We ran DFT (LDA) on Pca21 HfO2 with S replacing 3.12% of the anions (fully relaxed (zero stress), Hf32O62S2 supercell, single ferroelectric domain, Voigt axes 1 ∥ long lattice vector and 3 ∥ P counted from fluorite) (remark: not checked against measurements) and found that its stress-form piezoelectric constant (e33) is -1.59 C/m2, its stress-form piezoelectric constant (e31) is -1.10 C/m2, its stress-form piezoelectric constant (e32) is -1.35 C/m2, its stress-form piezoelectric constant (e15) is -0.14 C/m2 and its stress-form piezoelectric constant (e24) is 0.70 C/m2.
When o-ZrO2 (Pca2_1) anion-codoped with N (1.56% of the anion sites) and H (1.56% of the anion sites) (fully relaxed (zero stress), Zr32O62NH supercell, single ferroelectric domain, Voigt axes 1 ∥ long lattice vector and 3 ∥ P counted from fluorite) is calculated with DFT (LDA) (remark: not checked against measurements), the stress-form piezoelectric constant (e33) is -1.58 C/m2, the stress-form piezoelectric constant (e31) is -1.09 C/m2, the stress-form piezoelectric constant (e32) is -1.64 C/m2, the stress-form piezoelectric constant (e15) is -0.17 C/m2 and the stress-form piezoelectric constant (e24) is 0.72 C/m2.
When wurtzite-type ZnO containing Ce at 2.08% of cation sites and charge-balancing cation vacancies at 2.08% of cation sites (zero stress, single Zn46CeO48 SQS, monodomain state) is calculated with r²SCAN+rVV10 (remark: not checked against measurements), the stress-form piezoelectric constant (e33) is 1.41 C/m2, the stress-form piezoelectric constant (e31) is -0.50 C/m2, the stress-form piezoelectric constant (e15) is -0.36 C/m2 and the thin-film piezoelectric stress constant e31,f (clamped) is -1.19 C/m2.
When Pca2₁ Hf0.5Zr0.5O2 with Y on 3.12% and P on 3.12% of the cation sites (fully relaxed, one Hf15Zr15YPO64 special quasirandom structure (SQS), single-domain, x_1 along the long axis and x_3 along P, with P referenced to fluorite) is calculated with r²SCAN+rVV10 (remark: not checked against measurements), the stress-form piezoelectric constant (e33) is -1.33 C/m2, the stress-form piezoelectric constant (e31) is -1.62 C/m2, the stress-form piezoelectric constant (e32) is -1.55 C/m2, the stress-form piezoelectric constant (e15) is -0.18 C/m2 and the stress-form piezoelectric constant (e24) is 0.67 C/m2.
When wurtzite Zn0.67Mg0.33O with Si on 2.08% of the cation sites and compensating vacancies on 2.08% of the cation sites (stress-free, one quasi-random Zn30Mg16SiO48 cell, single domain) is calculated with DFT-HSE06 (remark: not checked against measurements), the stress-form piezoelectric constant (e33) is 1.35 C/m2, the stress-form piezoelectric constant (e31) is -0.56 C/m2, the stress-form piezoelectric constant (e15) is -0.40 C/m2 and the thin-film piezoelectric stress constant e31,f (clamped) is -1.23 C/m2.
When polar orthorhombic (Pca21) ZrO2 with C on 1.56% of the anion sites and compensating vacancies on 1.56% of the O sites (stress-free, Zr32CO62 cell, single domain, axis 1 the long one and 3 along the polarization as counted from fluorite) is calculated with DFT-r2SCAN (remark: not checked against measurements), the stress-form piezoelectric constant (e33) is -1.02 C/m2, the stress-form piezoelectric constant (e31) is -1.53 C/m2, the stress-form piezoelectric constant (e32) is -1.58 C/m2, the stress-form piezoelectric constant (e15) is -0.18 C/m2 and the stress-form piezoelectric constant (e24) is 0.88 C/m2.
When wurtzite GaN with Be on 25% of the cation sites and Zr on 25% of the cation sites (stress-free, one quasi-random Ga24Be12Zr12N48 cell, single domain) is calculated with r²SCAN+rVV10 (remark: not checked against measurements), the stress-form piezoelectric constant (e33) is 1.70 C/m2, the stress-form piezoelectric constant (e31) is -0.34 C/m2, the stress-form piezoelectric constant (e15) is -0.12 C/m2 and the thin-film piezoelectric stress constant e31,f (clamped) is -1.10 C/m2.
We ran DFT-HSE06 on Pca2₁ HfO2 with Ba on 3.12% and Ta on 6.25% of the cation sites (fully relaxed, one Hf29Ta2BaO64 special quasirandom structure (SQS), single-domain, x_1 along the long axis and x_3 along P, with P referenced to fluorite) (remark: not checked against measurements) and found that its stress-form piezoelectric constant (e33) is -1.40 C/m2, its stress-form piezoelectric constant (e31) is -2.27 C/m2, its stress-form piezoelectric constant (e32) is -1.48 C/m2, its stress-form piezoelectric constant (e15) is -0.30 C/m2 and its stress-form piezoelectric constant (e24) is 0.63 C/m2.
When Pca2₁ ZrO2 with Si on 3.12% and Ti on 3.12% of the cation sites (fully relaxed, one Zr30SiTiO64 special quasirandom structure (SQS), single-domain, x_1 along the long axis and x_3 along P, with P referenced to fluorite) is calculated with DFT-PBEsol (remark: not checked against measurements; the polar phase is strongly distorted; functionals disagree widely), the stress-form piezoelectric constant (e33) is -2.16 C/m2.
When polar orthorhombic (Pca21) Hf0.5Zr0.5O2 with Sc on 6.25% of the cation sites and H on 3.12% of the anion sites (stress-free, one quasi-random Hf15Zr15Sc2O62H2 cell, single domain, axis 1 the long one and 3 along the polarization as counted from fluorite) is calculated with DFT (LDA) (remark: not checked against measurements), the stress-form piezoelectric constant (e33) is -1.47 C/m2, the stress-form piezoelectric constant (e31) is -1.10 C/m2, the stress-form piezoelectric constant (e32) is -1.45 C/m2, the stress-form piezoelectric constant (e15) is -0.16 C/m2 and the stress-form piezoelectric constant (e24) is 0.66 C/m2.
We ran DFT (LDA) on ZrO2:(Y,H) in the polar Pca2₁ phase, 3.12% cation-site Y and 1.56% anion-site H (fully relaxed, one Zr31YO63H special quasirandom structure (SQS), single-domain, x_1 along the long axis and x_3 along P, with P referenced to fluorite) (remark: not checked against measurements) and found that its stress-form piezoelectric constant (e33) is -1.73 C/m2, its stress-form piezoelectric constant (e31) is -1.10 C/m2, its stress-form piezoelectric constant (e32) is -1.68 C/m2, its stress-form piezoelectric constant (e15) is -0.16 C/m2 and its stress-form piezoelectric constant (e24) is 0.75 C/m2.
When Ti-alloyed polar Pca2₁ Hf0.75Zr0.25O2 with Ti on 6.25% of cation sites (fully relaxed, one Hf23Zr7Ti2O64 special quasirandom structure (SQS), single-domain, x_1 along the long axis and x_3 along P, with P referenced to fluorite) is calculated with DFT (LDA) (remark: not checked against measurements), the stress-form piezoelectric constant (e33) is -1.59 C/m2, the stress-form piezoelectric constant (e31) is -1.57 C/m2, the stress-form piezoelectric constant (e32) is -1.59 C/m2, the stress-form piezoelectric constant (e15) is -0.26 C/m2 and the stress-form piezoelectric constant (e24) is 0.78 C/m2.